Formula, Functional, Remark, Result
"F-43m BeTe(110)/I-42d ZnSnAs2(110) stack, lattice match 4", r²SCAN+rVV10 with dielectric-dependent hybrid r²SCAN band edges, this method missed its lab check, valence band discontinuity ΔEv (positive if higher in BeTe) -0.69 eV; conduction band discontinuity ΔEc (positive if higher in BeTe) 1.41 eV
F-43m SiC(110)/P42/mnm GeO2(110) stack, r²SCAN+rVV10 with HSE06 band edges, -, valence band discontinuity ΔEv (positive if higher in SiC) 1.95 eV; conduction band discontinuity ΔEc (positive if higher in SiC) 0.43 eV
P-3m1 SnSe2(0001) on Cmcm BaZnOS(001), r²SCAN+rVV10 with HSE06 band edges, -, valence band discontinuity ΔEv (positive if higher in SnSe2) -0.54 eV; conduction band discontinuity ΔEc (positive if higher in SnSe2) -2.65 eV
"F-43m BeTe(110)/Fd-3m Ge(110) stack, lattice match 2", r²SCAN+rVV10, this method missed its lab check, valence band discontinuity ΔEv (positive if higher in BeTe) -0.87 eV; conduction band discontinuity ΔEc (positive if higher in BeTe) 0.80 eV
R3m GeTe(11-20)/P-3m1 Sm2O2S(0001) stack, r²SCAN+rVV10 with HSE06 band edges, 4f levels left out, valence band discontinuity ΔEv (positive if higher in GeTe) 2.15 eV; conduction band discontinuity ΔEc (positive if higher in GeTe) -1.07 eV
I41/a NbO2(100)/P42/mnm MgF2(100) stack, r²SCAN+rVV10 with HSE06 band edges, -, valence band discontinuity ΔEv (positive if higher in NbO2) 6.21 eV; conduction band discontinuity ΔEc (positive if higher in NbO2) -1.90 eV
Pnma SnSe(100)/P3121 Te(10-10) stack, r²SCAN+rVV10 with HSE06 band edges, -, valence band discontinuity ΔEv (positive if higher in SnSe) 0.01 eV; conduction band discontinuity ΔEc (positive if higher in SnSe) 0.58 eV
P63mc CdSe(10-10) on C2/c SrGeO3(10-1), r²SCAN+rVV10 with HSE06 band edges, -, valence band discontinuity ΔEv (positive if higher in CdSe) 2.12 eV; conduction band discontinuity ΔEc (positive if higher in CdSe) -1.70 eV